Calculated properties

- Cu3N (Pm-3m), +1.8% shear strain between [001] and [110]: HSE06 calculated min. direct gap 1.687 eV, strain energy E<sub>s</sub> 0.319 meV per atom, shear stress 0.408 GPa [measured: Cu3N (Pm-3m): smallest direct gap = 2.15 eV (film, direct, activated reactive evaporation)]